Q: What does HSE06 hybrid DFT give for RbMgCrF₆(11-20) [P312, trigonal] (thickness t = 7.8 Å)?
A: The average distance from each atom to its closest neighbor is 1.963 angstrom, the separation of the film's two opposite outermost atomic planes is 7.436 angstrom and the shortest interatomic contact is 1.803 angstrom.

Q: What does r2SCAN meta-GGA give for PdNiTe(010) [Pnma, orthorhombic] (thickness t = 3.7 Å)?
A: The average distance from each atom to its closest neighbor is 2.395 angstrom, the separation of the film's two opposite outermost atomic planes is 2.945 angstrom and the shortest interatomic contact is 2.302 angstrom.

Task: estimate the r2SCAN meta-GGA result for NiAuIn₄(101) [P4/mmm, tetragonal] (thickness t = 11.0 Å).
Answer: average distance from each atom to its closest neighbor 2.678 angstrom, separation of the film's two opposite outermost atomic planes 9.109 angstrom and shortest interatomic contact 2.620 angstrom

Q: What does r2SCAN meta-GGA give for Hf₂Nb₂CN₂(010) [Imm2, orthorhombic] (thickness t = 6.7 Å)?
A: The average distance from each atom to its closest neighbor is 2.157 angstrom, the separation of the film's two opposite outermost atomic planes is 4.796 angstrom and the shortest interatomic contact is 2.062 angstrom.

Q: What does HSE06 hybrid DFT give for K₃Cl₂I(11-20) [P-3m1, trigonal] (thickness t = 6.9 Å)?
A: The average distance from each atom to its closest neighbor is 3.191 angstrom, the separation of the film's two opposite outermost atomic planes is 5.263 angstrom and the shortest interatomic contact is 3.114 angstrom.

Q: What does DFT (PBEsol) give for a (100) film of PtSnSe (approximately 9 Å thick, with Ge on the outermost Sn sites)?
A: The average distance from each atom to its closest neighbor is 2.487 angstrom, the thickness t measured between outermost atomic centres is 7.806 angstrom and the separation between a replacement atom and the closest atom in the rest of the thin film is 2.362 angstrom.

Q: What does HSE06 hybrid DFT give for Ba₂SrS₃(10-10) [P-3m1, trigonal] (thickness t = 15.2 Å)?
A: The average distance from each atom to its closest neighbor is 2.967 angstrom, the separation of the film's two opposite outermost atomic planes is 13.71 angstrom and the shortest interatomic contact is 2.794 angstrom.

Q: What does r2SCAN meta-GGA give for the (100) surface of MoCr4 [I4/m] (9.7 Å film)?
A: The average distance from each atom to its closest neighbor is 2.402 angstrom, the separation of the film's two opposite outermost atomic planes is 8.565 angstrom and the shortest interatomic contact is 2.288 angstrom.

Task: estimate the HSE06 hybrid DFT result for the (100) face of AgSbS₂ (silver antimony sulfide) [Pnma, orthorhombic] (thickness t = 12.4 Å).
Answer: average distance from each atom to its closest neighbor 2.501 angstrom, separation of the film's two opposite outermost atomic planes 10.76 angstrom and shortest interatomic contact 2.402 angstrom

Q: What does HSE06 hybrid DFT give for Ga₆P₂As₃Sb(010) [Cm, monoclinic] (thickness t = 12.0 Å)?
A: The average distance from each atom to its closest neighbor is 2.396 angstrom, the separation of the film's two opposite outermost atomic planes is 10.68 angstrom and the shortest interatomic contact is 2.296 angstrom.

Q: What does HSE06 hybrid DFT give for α-sodium monouranate(100) (thickness t = 8.5 Å)?
A: The average distance from each atom to its closest neighbor is 2.091 angstrom, the separation of the film's two opposite outermost atomic planes is 7.946 angstrom and the shortest interatomic contact is 1.866 angstrom.

Task: estimate the DFT (PBEsol) result for a (010) film of Ga₂PSb (t_film ≈ 7 Å, surface ∥ parent {11-20}_hex, Al replacing the outermost Ga).
Answer: average distance from each atom to its closest neighbor 2.495 angstrom, thickness t measured between outermost atomic centres 5.840 angstrom and separation between a replacement atom and the closest atom in the rest of the thin film 2.415 angstrom

Task: estimate the HSE06+D3 result for a sheet of VPO₅ (vanadyl phosphate) [P4/nmm, tetragonal] (1-layer slab).
Answer: average distance from each atom to its closest neighbor 1.535 angstrom, thickness t measured between outermost atomic centres 2.132 angstrom and lattice constant a 6.144 angstrom

Q: What does r2SCAN meta-GGA give for FePt₈(110) [I4/mmm, tetragonal] (thickness t = 11.7 Å)?
A: The average distance from each atom to its closest neighbor is 2.686 angstrom, the separation of the film's two opposite outermost atomic planes is 9.658 angstrom and the shortest interatomic contact is 2.645 angstrom.

Q: What does DFT (PBEsol) give for a (001) film of Ra₂AuO₃ (thickness ≈ 13 Å, indices referred to the ordered cell, Ba substituted for the outermost Ra)?
A: The average distance from each atom to its closest neighbor is 2.282 angstrom, the thickness t measured between outermost atomic centres is 10.75 angstrom and the separation between a replacement atom and the closest atom in the rest of the thin film is 2.643 angstrom.

Q: What does HSE06 hybrid DFT give for Pb₅SSe₃Te(010) [Cm, monoclinic] (thickness t = 6.5 Å)?
A: The average distance from each atom to its closest neighbor is 2.753 angstrom, the separation of the film's two opposite outermost atomic planes is 4.723 angstrom and the shortest interatomic contact is 2.499 angstrom.